Calculated properties

Formula & Symmetry & Case & Functional & Remark & Result \\
\hline
ZrSiO4 & No. 141 & interstitial aluminum (Al_i) & r2SCAN & - & Q_Bader(Al), q = +3 2.59 e; Q_Bader(Al), q = +1 2.57 e; Q_Bader(Al), q = 0 2.57 e \\
fluorinated α-Al2O3(0001), with 10.2 F per nm² & - & top Al atom (originally bonded to 3 F and 3 O) carrying 2 N2H4, in a rebuilt form of the surface, 1.37 nm² cell & r2SCAN+rVV10 & a state may be metastable; the surface has many rebuilt forms, and lower ones may exist & Bader partial charge on the aluminum atom 2.58 e; total Bader charge on the ligands 0.09 e; outward shift of the Al atom 0.09 Å; d_min(Al–surface) 1.77 Å; CN of Al to the surface (remaining bonds, excluding ligands) 4 \\